Simulation summary

Q: What does r2SCAN give for orthorhombic MgTiN2 (Pmmn)?
A: The volumetric mass density is 3.454 g/cm^3, the mean nearest-neighbour distance is 1.931 Å, the cell length a is 3.381 Å, the cell length b is 3.811 Å, the lattice parameter c is 7.476 Å and the avg. 1NN shell distance (Mg site) is 2.036 Å.